First-principles data

Compound  Case  Functional  Remark  ¹⁷O quadrupolar coupling constant C_Q [MHz]
amorphous InGaZnO4 of low density (5.53 g/cm³)  O atom (bonded to 1 In, 1 Ga and 2 Zn; 3.76 Å from the defect) at an O vacancy (charge 0; the missing O was bonded to 1 Ga and 2 Zn; nearest metals Ga at 1.4 Å, Zn at 1.8 Å, Ga at 2.9 Å, Zn at 3.1 Å and Ga at 3.8 Å)  LAK on r²SCAN geometries  such values missed their lab check; a learned potential made the glass  2.00